Calculated properties

compound; space group; system; theory; remark; result
Ba2RhH5; I4mm; -; r2SCAN shifted to the HSE06 gap; -; "linear absorption coefficient (direct transitions, 589 nm) 19 per μm; theoretical maximum power conversion efficiency of a 0.5 μm thick solar cell from direct absorption 25.6 %"
SrAu2Ga5; Immm; -; r²SCAN; -; "unsigned quadrupole coupling constant (QCC) of Au 112 MHz; position of the highest-frequency peak in the gold NQR spectrum 56.9 MHz"
ZrGeO4; I41/amd; -; r²SCAN; -; polaron-renormalized electron effective mass 1.1 m0
CeFe2H6; P6/mmm; -; r²SCAN; -; "bare plasma frequency ωpl 1.19 eV; Fermi velocity vF (rms) 2.13 ×10⁵ m/s; figure of merit ρ0λ 82.3 ×10⁻¹⁶ Ω m²; smallest intraband plasma frequency 0.34 eV; ħω_p (max) 1.43 eV; ρ0λ along the best axis 58.2 ×10⁻¹⁶ Ω m²"
Nb3Ir/In2AsP(001); -; -; r²SCAN; -; specific interfacial energy 0.39 J/m^2
GdScV2O8; I-4m2; -; r2SCAN + SOC; -; "Gd orbital moment for magnetization along the c axis 0.015 Bohr magnetons; Gd orbital magnetic moment (spin quantization axis along a) 0.013 Bohr magnetons"
La2Mn2C2N; C2/m; -; r2SCAN + SOC; -; "orbital moment of Mn with magnetisation in the [0.46 0 1] direction -0.006 Bohr magnetons; orbital moment of Mn with magnetisation in the [1 0 −0.60] direction -0.001 Bohr magnetons; orbital moment of C with magnetisation in the [1 0 −0.60] direction -0.003 Bohr magnetons"
BaPtIO6; P312; -; HSE06; -; calculated smallest valence-to-conduction band separation at the same k-point 1.36 eV
Sr2Sb2O2Se3; C2/m; Te_Sb, in the growth that favours it most; r2SCAN with HSE06 band edges; "further charges may be stable; By its imaginary polar vibration the perfect crystal would distort at 0 K, and these numbers are for the undistorted form"; E_form (EF at midgap) 0.85 eV
WNi2Ir2; C2/m; recoil-free γ-ray resonance absorption by iridium-193; r²SCAN; -; "Mössbauer quadrupole splitting of iridium -1.32 mm/s; EFG tensor eigenvalue Vzz for Ir -8.24 ×10²¹ V/m²; asymmetry parameter of the electric field gradient at Ir 0.48"
V5Mo4Au; P4/mmm; recoil-free γ-ray resonance absorption by gold-197; r²SCAN; -; "Mössbauer quadrupole splitting of gold -1.87 mm/s; EFG tensor eigenvalue Vzz for Au -17.6 ×10²¹ V/m²; asymmetry parameter of the electric field gradient at Au 0.00"
RbAuGeSe3; C2/m; recoil-free γ-ray resonance absorption by gold-197; r2SCAN+rVV10; -; "Mössbauer quadrupole splitting of gold -5.41 mm/s; EFG tensor eigenvalue Vzz for Au -51.0 ×10²¹ V/m²; asymmetry parameter of the electric field gradient at Au 0.03"
ScCo2NiC; P4/mmm; -; r2SCAN + SOC; -; Ni orbital magnetic moment (spin quantization axis along a) 0.008 Bohr magnetons
AgCuIn2Te2Se2; C2; -; r2SCAN+rVV10; -; "Se a-axis RMS displacement at 298 K 0.119 Å; b-axis RMS displacement of Se at 298 K 0.128 Å; u_rms of Se along c at 298 K 0.121 Å"
hexagonal MnNiGa; P63/mmc; -; r2SCAN + SOC; -; "MCA constant 0.78 MJ/m³; anisotropy energy E_ani 0.19 meV per magnetic atom; μ₀H_K 1.7 T; hardness parameter κ 0.84; theoretical maximum energy product 279 kJ/m³"
La2MnPt9; P4/mmm; -; r2SCAN + SOC; -; "MCA constant 0.70 MJ/m³; anisotropy energy E_ani 0.92 meV per magnetic atom"
CoFeTe4; P21/c; -; r²SCAN; -; "spontaneous magnetization 0.26 T; DOS spin polarization at EF 86 %"
SrIrP; P213; -; r²SCAN; -; "EFG tensor eigenvalue Vzz for Ir 32.1 ×10²¹ V/m²; asymmetry parameter of the electric field gradient at Ir 0.00"
ThBrCl; P3m1; -; r2SCAN+rVV10; -; barycentre of the filled part of the Cl 3p band referenced to the valence band edge Ev -4.93 eV
Sc3OsC4; Immm; -; r²SCAN; -; "EFG tensor eigenvalue Vzz for Os 42.3 ×10²¹ V/m²; asymmetry parameter of the electric field gradient at Os 0.21; unsigned quadrupole coupling constant (QCC) of Os 880 MHz; position of the highest-frequency peak in the osmium NQR spectrum 443 MHz"
SiC(111)B (F-43m) on top of cubic HfO2(111); -; -; r2SCAN+rVV10; -; "work per unit area to separate the interface into two free surfaces 1.27 J/m^2; shortest interfacial contact distance 1.69 Å; interface dipole (ID) 1.97 eV"
Ba(ClO3)2; Fdd2; -; r²SCAN; -; "one-dimensional r.m.s. amplitude of vibration of barium atoms at 298 K 0.114 Å; one-dimensional r.m.s. amplitude of vibration of chlorine atoms at 298 K 0.140 Å; one-dimensional r.m.s. amplitude of vibration of oxygen atoms at 298 K 0.183 Å"
La3NiIr2Sn3; P-62m; -; r²SCAN; -; "EFG tensor eigenvalue Vzz for Ir 40.7 ×10²¹ V/m²; asymmetry parameter of the electric field gradient at Ir 0.00; unsigned quadrupole coupling constant (QCC) of Ir 803 MHz; position of the highest-frequency peak in the iridium NQR spectrum 401 MHz"
CuVP2S6; P1; -; r2SCAN + SOC; -; "orbital moment of V with magnetisation in the [−0.47 0.87 1] direction -0.033 Bohr magnetons; orbital moment of V with magnetisation in the [1 −0.43 0.03] direction -0.028 Bohr magnetons"
BaYCuTe2S; Cmcm; -; r2SCAN + SOC; The undoped crystal's own electrons and holes change the coefficient by 10 μV/K or more up to 10¹⁹ per cm³ at 900 K, and the second set's often at heavier doping and lower temperature too. Those values hang on the gap, and on giving electrons and holes the same relaxation time. r2SCAN usually makes a gap too narrow. HSE06 gives these bands a gap of 1.06 eV; intrinsic conductivity per unit relaxation time (σ/τ) at T = 300 K 2e-06 ×10¹⁸ per Ω m s
LaAgTiO4; P4/nmm; -; r2SCAN + SOC; -; intrinsic conductivity per unit relaxation time (σ/τ) at T = 900 K 7.4e-05 ×10¹⁸ per Ω m s
Ag3InAl2Se6; I-4; -; r2SCAN + SOC; The undoped crystal's own electrons and holes change the coefficient by 10 μV/K or more up to 10¹⁸ per cm³ at 900 K, and the second set's often at heavier doping and lower temperature too. Those values hang on the gap, and on giving electrons and holes the same relaxation time. r2SCAN usually makes a gap too narrow. HSE06 gives these bands a gap of 1.75 eV; carrier concentration n = p in the undoped material at 600 K 1.8e+14 cm⁻³
BaIrCu2; R-3m; -; r²SCAN; -; "EFG tensor eigenvalue Vzz for Ir 18.5 ×10²¹ V/m²; asymmetry parameter of the electric field gradient at Ir 0.00"
Cr4Rh5Ir4; I4/m; -; r²SCAN; -; "EFG tensor eigenvalue Vzz for Ir 1.76 ×10²¹ V/m²; asymmetry parameter of the electric field gradient at Ir 0.48"
CrBON; Pmc21; -; r2SCAN + SOC; -; Cr orbital magnetic moment (spin quantization axis along a) -0.015 Bohr magnetons
Ti2MnIr2CuGa2; P-4m2; -; r²SCAN; -; unsigned quadrupole coupling constant (QCC) of Mn 5.30 MHz
SrCaSn2O6; Pmn21; free holes; HSE06 + SOC; -; "Seebeck coefficient α for a doping density of 1e+18/cm³ at 600 K 786 uV/K; Seebeck coefficient α for a doping density of 1e+19/cm³ at 600 K 588 uV/K; Seebeck coefficient α for a doping density of 1e+20/cm³ at 600 K 390 uV/K; Seebeck coefficient α for a doping density of 1e+21/cm³ at 600 K 198 uV/K"